Formula & Symmetry & Case & Theory & Remark & Result \\
\hline
atomic C adsorbed on Al/Co-terminated CoAl(110) & - & - & optB88-vdW//rev-vdW-DF2 & the same calculation in rev-vdW-DF2 missed its lab check & reaction energy of formation from gaseous CH$_4$ and gaseous H$_2$ 1.51 eV \\
MgZnO2 (Pmc21) with Nb on 12.5% of the Mg sites (2.6×10²¹ cm⁻³) & - & ordered alloy, periodic array of neutral dopants, at the undoped r2SCAN lattice, no spin-orbit coupling & TASK on r²SCAN geometries & not checked against measurements & Nb-projected weight of the conduction-band edge 25 %; CBM spin splitting (minority − majority) 0.178 eV \\
Ag & No. 225 & in shear on (001) along [110], other stresses relaxed & DFT-r2SCAN & - & shear stress (true) at 1.4% applied shear strain 0.58 GPa; shear stress (true) at 3.5% applied shear strain 1.44 GPa; shear stress (true) at 7% applied shear strain 2.79 GPa; shear stress (true) at 10.5% applied shear strain 3.75 GPa \\
interstitially incorporated V in amorphous Mo$_2$C & - & relaxed from the largest voids, mean over sites & DFT-r2SCAN & a learned potential made the glass & Q$_B$(V) at the TS of the lowest-E$_a$ hop 0.87 e; V$_B$(V) at the TS of the lowest-E$_a$ hop 10.0 Å³; local moment on the V atom at the top of the lowest migration barrier 0 μ_B; closest-atom distance from V at the transition state of the lowest-barrier diffusion hop 2.04 angstrom \\
hydroxylated α-cristobalite SiO$_2$(101) (single silanols, 4.9 OH/nm²) & - & reaction Mg-O-H* + Ti(OMe)4 → Mg-O-Ti(OMe)3* + MeOH (next cycle's ligand exchange; following O-H* + MgCp2 → O-Mg(C5H5)* + CpH and then O-Mg(C5H5)* + H2O → O-Mg(OH)* + CpH; the grafted Mg is bonded to two O and one OH of the surface), 1.63 nm² cell & transition-state theory on HSE06-D3(BJ)//r²SCAN+rVV10 with a ωB97M-V cluster correction & r2SCAN+rVV10 missed its lab check on barriers; the products lie above the transition state; the starting surface has a lower form & base-10 log of the elementary-step rate constant, in s⁻¹, from the adsorbed initial state at 100 °C 1.4; base-10 log of the elementary-step rate constant, in s⁻¹, from the adsorbed initial state at 200 °C 3.8; base-10 log of the elementary-step rate constant, in s⁻¹, from the adsorbed initial state at 300 °C 5.3; base-10 log of the elementary-step rate constant, in s⁻¹, from the adsorbed initial state at 400 °C 6.4 \\
amorphous multicomponent oxide with In, Ga and Zn cations in a mole ratio of 1:3:2 & - & O atom (neighbours Ga at 1.83 Å (which has 4 O), Zn at 1.97 Å (4 O), In at 2.08 Å (4 O)), defect-free, quenched sample 7, 1 eV broadening, energy scale calibrated to ZnO's measured peak & LAK with a full core hole on r²SCAN geometries & such values missed their lab check; a learned potential made the glass & photon energy at which the O K-edge absorption cross section first reaches 0.25 Mb 532.08 eV; normalized first moment of the O K-edge XAS spectrum over 528–548 eV 538.32 eV; oxygen K-edge absorption peak energy (1st of 3 peaks) 533.5 eV; hν at the 2nd of 3 O K-edge absorption maxima 536.6 eV; O K-edge XANES peak position (peak 3 of 3) 545.3 eV \\
beta-Ga$_2$O$_3$ & No. 12 & lithium replacing gallium paired with indium replacing gallium, charge -1, spin 1/2, on the Ga site with 4 O at a mean 1.84 Å and the Ga site with 6 O at a mean 2.00 Å, about C1 symmetry, nucleus: Li with 4 O at 1.83 to 2.00 Å, part of the defect, 2.0 Å from the atom with the most spin & r²SCAN on HSE06 geometries & - & ⁷Li Fermi contact coupling A$_{iso}$ -3.80 MHz; anisotropic ⁷Li hyperfine constant b (A∥ = a + 2b) 2.52 MHz; ⁷Li quadrupolar coupling constant C$_Q$ -0.20 MHz; Voronoi spin population of the atom -0.003 electrons \\
clean Si(001)-2×1 & - & band of the antisymmetric Ge-H stretch of GeH2 bonded to two Ge (mixed with the Ge-H stretch of GeH2 bonded to Ge; one mode per cell) at the reacting site after the step Ge2H6(g) → Ge2H5* + H* (at the two atoms of one dimer (bare Ge and bare Ge)), 2.4 nm² cell & DFT-PBEsol & not checked against measurements; the product may have lower forms & I$_{IR}$ per cell (E ⊥ surface) 22 km/mol \\
HfO$_4$Si & No. 141 & titanium replacing hafnium paired with boron replacing silicon, charge 0, spin 1/2, about Cs symmetry, nucleus: Ti with 8 O at 1.98 to 2.28 Å, part of the defect, 2.03 Å from the atom with the most spin & r²SCAN on HSE06 geometries & transition-metal guests' couplings missed their lab check; a lower, rearranged state exists; much of the isotropic part may be the PAW potential's error; the orbital term is left out, and may be large; in a test radical the isotropic part was over 25% off the all-electron value & isotropic hyperfine parameter a for ⁴⁷Ti 5.72 MHz \\
amorphous In-Ga mixed oxide with a molar In-to-Ga ratio of 2:1 & - & Ga atom (bonded to 4 O at 1.80 to 1.89 Å) (the lower in coupling of 2 such), defect-free, quenched sample 6 & r²SCAN with semicore states & such values missed their lab check; a learned potential made the glass & C_Q (e²qQ/h) of ⁷¹Ga 18.1 MHz \\
amorphous multicomponent oxide with In, Ga and Zn cations in a mole ratio of 5:1:6 & - & O atom (neighbours Zn at 1.91 Å (which has 3 O), Ga at 2.00 Å (5 O), In at 2.20 Å (7 O), In at 2.55 Å (5 O); 2.71 Å from the defect) at an O vacancy with one H 2.5 Å away (charge -1; as H on metal; the missing O was bonded to 3 In; the metals nearest to the vacant site are In at 1.9 Å, In at 2.2 Å, In at 2.4 Å, In at 2.5 Å and Ga at 3.6 Å) & LAK on r²SCAN geometries & such values missed their lab check; a learned potential made the glass; it may ionize in a larger cell; metals trap two of the electrons, and in HSE06 such forms are almost never as stable as charge +1; includes a lasting rearrangement of the glass & ¹⁷O quadrupole coupling C_Q (eQV_zz/h) -1.91 MHz; asymmetry parameter η of the electric field gradient tensor 0.51 \\
gas-phase formation of Ta(SiCl$_3$)I$_4$ and HI from TaI$_5$ and SiHCl$_3$ by silylation & - & - & ωB97M-V//ωB97X-D3(BJ) & not checked against measurements & enthalpy of the singlet transition state relative to the separated reactants at 298 K 113.6 kJ mol⁻¹ \\
one Nb atom on free-standing monolayer 1H-MoTe2 with one Mo vacancy & - & - & RPBE on r²SCAN+rVV10 geometries & the same calculation in r2SCAN+rVV10 missed its lab check & −ΔE$_{ads}$ at the most stable site, relative to the free atom 10.50 eV; saddle-point energy for passing through, measured from the free-atom limit -3.46 eV; energy at the most stable site relative to an adatom on the pristine sheet -8.80 eV; transition-state energy of through-layer migration, adatom on the pristine layer as reference -1.76 eV \\
Si$_3$Ti$_5$ & No. 193 & bound F–vacancy pair, with the vacancy on the Ti site,, the lowest of the inequivalent Ti sites, F next to 5 Ti, including the vacancy's formation, F taken from F2 gas, removed Ti referred to the pure element & PBEsol on rescaled r²SCAN geometries & not checked against measurements; a site further from the vacancy may bind it more & solution energy E$_{sol}$ excluding zero-point energy -0.86 eV; ZPE-corrected solution energy (ZPE from r2SCAN) -0.84 eV \\
HfC & Fm-3m & La migration by the vacancy mechanism, on Hf's site, paired with a vacancy of Hf, rich limits set by the pure elements or spontaneous vacancies, ignoring other compounds & RPBE on r²SCAN geometries & the same calculation in r2SCAN missed its lab check; an upper bound; a lower path may be missing; diffusion in real samples may be far faster & diffusion activation energy at the equilibrium vacancy concentration under Hf-rich conditions 9.74 eV; diffusion activation energy at the equilibrium vacancy concentration under C-rich conditions 8.62 eV \\
amorphous In-Ga-Zn oxide (In:Ga:Zn = 3:2:1) & - & Ga atom (bonded to 4 O; 3.08 Å from the defect) at interstitial H (charge +1; as a hydroxyl; nearest metals Ga at 2.4 Å, Zn at 2.5 Å, Ga at 2.8 Å, Zn at 2.9 Å and Ga at 3.1 Å) & LAK on r²SCAN geometries & such values missed their lab check; a learned potential made the glass & C_Q (e²qQ/h) of ⁷¹Ga -18.2 MHz \\